DFT results

1. an isolated pair of neutral K and Bi atoms, lowest electronic state found, relative to the separate atoms: scalar-relativistic r²SCAN (remark: not checked against measurements; lacks spin-orbit coupling, which matters here) interaction energy (3 Å apart) -0.912 eV
2. CH₃CH₂CHCH₂/Ru(10-11): rev-vdW-DF2 shortest bond from adsorbate C to surface Ru 2.15 Å, shortest bond from adsorbate H to surface Ru 2.01 Å, longest C-H bond length within the adsorbate 1.15 Å, longest C-C bond length within the adsorbate 1.52 Å